First-principles data

YFe2AsF4 [C2/m] / r²SCAN+U / total magnetic moment per atom 0.00 μB per atom
LuCo5 [No. 191] / r2SCAN / total magnetic moment per atom 1.34 μB per atom
AcCdInO4 [No. 29] / r2SCAN / total magnetic moment per atom 0.00 μB per atom
Cr2O3F [No. 4] / r²SCAN+U / total magnetic moment per atom 0.83 μB per atom
SrGeF6 [Pna21] / r2SCAN / total magnetic moment per atom 0.00 μB per atom
ThMnNi4 [No. 66] / r2SCAN / total magnetic moment per atom 0.78 μB per atom
Ti3W2B10 [No. 166] / PBE / total magnetic moment per atom 0.00 μB per atom
BiReO4 [Cmcm] / PBE / total magnetic moment per atom 0.00 μB per atom